With DFT (PBEsol), we obtain for Pb2TeSe (space group P4/mmm, #123) a mixing energy relative to PbTe and PbSe in the Fm-3m structure of 34.14 meV/atom.